- ScHO$_{2}$ (space group P2$_{1}$/m): PBE0 calculated band gap E$_{g}$ 6.53 eV
- RbLaMgO3 (space group Imm2), at 2 GPa: LAK calculated band gap E$_{g}$ 2.72 eV
- SnSi3C4 (space group P3m1): DFT-PBEsol calculated band gap E$_{g}$ 0.98 eV
- MgNaAs (space group P4/nmm), -1.5% uniaxial deformation along [100]: GW (G0W0@PBE) calculated band gap E$_{g}$ 1.84 eV